Calculated properties

Fe-Ir-Rh-Pt compound Fe2Ir3RhPt3 (Cm, no. 8) by TM (remark: not the ground state; doubtful: it includes the strain energy of another functional's geometry) -> mixing energy relative to Fe2Ir4Pt3 and Fe2Rh4Pt3 in the C2/m structure -6.032 meV per atom
Cs2ScTlI6 (R-3), Br substituting for I, 1 in 18 by revPBE0 -> computed largest spacing between adjacent energy levels near the Fermi level 4.166 eV, computed highest occupied to lowest unoccupied eigenvalue gap 4.166 eV
RuNi4 (Immm), (001) surface, 6.2 Å film by GGA-PBEsol -> computed energy gap 0.0 eV
Nb2Tl5S4Br9 (Immm), I substituting for Br (site 1 of 3), 5.56% I by HSE -> a-axis length 7.421 Å, unit-cell parameter b 10.31 Å, unit-cell parameter c 16.36 Å, mean distance between the dopant and its 6 nearest neighbours 3.733 Å, change in average atomic volume 1.200 %
TiV3 (P4/nmm) by HSE03 -> D(E) averaged from about 0.2 eV below to about 0.2 eV above EF 1.378 states/eV per atom
tin germanide Sn5Ge7 (Cm, no. 8) by HSE -> D(E) averaged from about 0.4 eV below to about 0.4 eV above EF 0.038 states/eV per atom
Ru-Co-Ni compound RuCoNi2 (R-3m, no. 166), (10-10) surface plane, 5.9 Å film by HSE (remark: doubtful: it includes the strain energy of another functional's geometry) -> E_surf 1.7 J m⁻²
Mn-Fe compound Mn3Fe4 (R3m, no. 160) by GGA-PBEsol (remark: not the ground state; doubtful) -> total magnetic moment per atom 0.4 Bohr magnetons per atom
EuVO4 (I41/a) by GGA-PBEsol -> max. atomic spin moment ms 6.065 Bohr magnetons
Pd8As2P (C2/m, no. 12), (100) surface plane, 20.2 Å film by HSE -> work function 4.8 eV
Ti-Nb-Ga compound TiNb3Ga2 (Cmmm, no. 65), (010) surface plane, 13.0 Å film by PET-OMAD-S (machine-learned potential) -> E_surf 1.5 J m⁻²
TiPt12Sn3 (P4/mmm), neutral Sn-on-Pt antisite (site 2 of 5), 32-atom cell, from the pure elements by GGA-PBEsol -> formation enthalpy 2.5 eV
sodium silver thallium chloride Na2AgTlCl6 (R3, no. 146) by AM05 -> computed largest spacing between adjacent energy levels near the Fermi level 2.577 eV, computed highest occupied to lowest unoccupied eigenvalue gap 0.847 eV
Rh-In compound RhIn2 (Fm-3m, no. 225), (111) surface plane, 10.9 Å film by r²SCAN -> E_surf 0.9 J m⁻²
Zr5Ru6Al (C2/m), Ta substituting for Zr (site 3 of 3), 1 in 10 by r²SCAN+SOC (remark: doubtful: it includes the strain energy of another functional's geometry) -> energy of substitution 0.3 eV
B19′ TiPd by HSE -> computed energy gap 0.0 eV
BaSr2Au6 (P6/mmm), (10-10) surface, 7.1 Å film by r²SCAN -> nearest-neighbor distance averaged over all atoms 2.937 Å, slab thickness between the outermost nuclei 4.812 Å, minimum distance between any two atoms 2.728 Å
Ca-Pd-Bi compound CaPdBi (F-43m, no. 216), (110) surface plane, 11.8 Å film by GGA-PBEsol -> E_surf 0.8 J m⁻²
uranium cobalt phosphide UCoP2 (P4/nmm, no. 129), (100) surface plane, 7.3 Å film by SCAN+rVV10 (remark: doubtful: it includes the strain energy of another functional's geometry) -> E_surf 1.9 J m⁻²
In3Se2S2 (C2/m, no. 12) by MS-B86bl (remark: doubtful: it includes the strain energy of another functional's geometry) -> formation energy from the elements -0.4 eV/atom
CsCl-type RhIn (Pm-3m, no. 221), Ta-for-Rh substitution, 12.5% Ta by HSE -> D(E) averaged from about 0.4 eV below to about 0.4 eV above EF 0.436 states/eV per atom
lead cadmium tin selenide Pb2Cd2SnSe5 (R-3m, no. 166), (100) surface plane, 10.7 Å film by LAK -> ionisation energy 4.4 eV
La2P2SeS (Pnma) by PET-OMAD-S+D3(BJ) (machine-learned potential) -> bulk modulus B 56 GPa
rock-salt NaCl (Fm-3m, no. 225), (001) surface plane, 8.4 Å film by PBEsol+D3(BJ) -> electron affinity 1.6 eV [observed: NaCl (Fm-3m): electron affinity = 0.5 eV (single crystal, from Ag vacuum threshold minus Ag contact barrier, internal photoemission threshold)]
Hf2N2Se (P63/mmc) by HSE -> formation energy from the elements -1.8 eV/atom
V2Pt2S3Se5 (Cm, no. 8), Cl-for-S substitution (site 2 of 3), 1 in 6 by r²SCAN+D3(BJ) -> a-axis length 23.73 Å, unit-cell parameter b 3.534 Å, unit-cell parameter c 5.948 Å, mean distance between the dopant and its 3 nearest neighbours 2.502 Å, change in average atomic volume 0.899 %
Mg-La-Ag compound Mg4La5Ag (P4/mmm, no. 123), neutral Ag self-interstitial, 40-atom cell, from the pure elements by HSE (remark: doubtful: it includes the strain energy of another functional's geometry) -> formation enthalpy 0.9 eV
copper zirconium phosphide CuZrP2 (P4/nmm, no. 129), Au-for-Cu substitution, 1 in 8 by vdW-DF3-opt1 (remark: doubtful: it includes the strain energy of another functional's geometry) -> energy of substitution 0.9 eV
Ca-Pd-Ag compound CaPdAg (Imma, no. 74) by GGA-PBEsol -> bulk modulus B 88 GPa
Mg-Rh-In compound Mg12RhIn3 (P4/mmm, no. 123), Tl-for-In substitution (site 2 of 2), 1 in 6 by HSE -> energy of substitution 0.1 eV
Be12Fe (I4/mmm), neutral Fe-on-Be antisite (12-fold site), 52-atom cell by r²SCAN -> D(E) averaged from about 0.4 eV below to about 0.4 eV above EF 0.220 states/eV per atom, spin polarization P close to the Fermi level -31.99 %, total magnetic moment per cell 7.594 Bohr magnetons, max. atomic spin moment ms 2.367 Bohr magnetons
NiAs-type ZrTe (P63/mmc) by HSE -> D(E) averaged from about 0.4 eV below to about 0.4 eV above EF 0.316 states/eV per atom